First-principles data

(11-20) Sn5Ir6B2 surface (P-62m, #189), Sn-terminated, with 2 Sn beneath and, on the other side, Sn2B2-terminated, with 4 Ir beneath; r²SCAN; avg. surface energy γs 1.21 J m-2; mean tensile surface stress τ (in-plane average) 0.9 N/m